Computed values

[rev-vdW-DF2] the transition state for diffusion of P into the Sc-terminated ScSi(010) surface, axes c < a < b, 1.7 P atoms/nm², between its most stable site on the surface and that 2.15 to 4.3 Å deep (remark: run without spin, though it may be magnetic; the saddle leads to a state with a displaced host atom): maximum host-atom displacement = 1.39 angstrom, elastic strain energy stored in the host lattice = 2.85 eV
[rev-vdW-DF2] transition state for diffusion of B into the Al-terminated γ-TiAl(110) surface, indices of the four-atom cell, 1.5 B atoms/nm², between its most stable site on the surface and that up to 2.15 Å deep: maximum host-atom displacement = 0.84 angstrom, elastic strain energy stored in the host lattice = 1.57 eV
[rev-vdW-DF2] subsurface interstitial F under the Si-terminated C49-TiSi2(021) surface, axes a < c < b, the most weakly bound atom of an adsorbed layer of 9.8 F atoms/nm² (8 per cell), with the others left on the surface, most stable site up to 2.37 Å deep (remark: the real surface would probably be partly covered by its own adatoms; a host atom moved far off its site; metastable, as a structure with a displaced host atom lies lower): maximum displacement d_max of any host atom in response to all F in the supercell = 1.61 angstrom, E_strain of the host lattice (whole cell, due to all F atoms) = 6.47 eV
[rev-vdW-DF2] atomic O on the Rh(100) surface, the most weakly bound atom of an adsorbed layer of 5.2 O atoms/nm² (3 per cell), with the others left on the surface, most stable site: maximum displacement d_max of any host atom in response to all O in the supercell = 0.12 angstrom, E_strain of the host lattice (whole cell, due to all O atoms) = 0.34 eV
[rev-vdW-DF2] interstitial carbon just below the Si/Ti-terminated (0001) surface of Ti5Si3, 2.1 C nm⁻², minimum-energy site for 2.15 Å ≤ depth ≤ 4.3 Å: maximum host-atom displacement = 0.08 angstrom, elastic strain energy stored in the host lattice = 0.17 eV
[rev-vdW-DF2] Co/Si-terminated CoSi2(110) with P at the transition state for inward diffusion, between the most stable adsorbed and absorbed (≤ 2.15 Å deep) states of P, at 1.2 atoms/nm² (remark: the saddle leads to a state with a displaced host atom): maximum host-atom displacement = 0.45 angstrom, elastic strain energy stored in the host lattice = 1.49 eV
[rev-vdW-DF2] F at a subsurface interstitial site of Al-terminated NiAl(100), 1.5 F nm⁻², minimum-energy site for 2.15 Å ≤ depth ≤ 4.3 Å: maximum host-atom displacement = 0.43 angstrom, elastic strain energy stored in the host lattice = 1.78 eV
[rev-vdW-DF2] interstitial carbon just below the Al/Ru-terminated (110) surface of RuAl, C coverage of 1.3 atoms/nm², most favorable site at most 2.15 Å beneath the surface: maximum host-atom displacement = 0.78 angstrom, elastic strain energy stored in the host lattice = 1.08 eV